CrCsTe₂ (11-20) (R-3m, No. 166), 8.3 Å film by HSEsol -> magnetic moment 0.8 μB per atom
La2NiRuO6 (P21/c) by r2SCAN+rVV10 -> magnetic moment 0.4 μB per atom
CuO₆RhSr₂, (100) thin film, about 10 Å thick, with S for the outermost O by DFT (LDA) -> magnetic moment 0.1 μB per atom
FeGeMn (Cmcm, No. 63) by hybrid DFT (HSE06) -> magnetic moment 2.0 μB per atom
CoRu₃ (10-10) (P6₃/mmc, No. 194), 9.1 Å film by DFT (PBEsol) -> magnetic moment 0.2 μB per atom
Au₆CrPd₂ (010) (C2/m, No. 12), 7.9 Å film by DFT (PBEsol) (remark: not the ground state) -> magnetic moment 0.5 μB per atom
CrPd₈ (100) (I4/mmm, No. 139), 4.1 Å film by hybrid DFT (HSE06) (remark: not the ground state) -> magnetic moment 0.2 μB per atom
CoCu6Al (R-3m), (11-20) surface, 10.1 Å film by DFT (r2SCAN) -> magnetic moment 0.2 μB per atom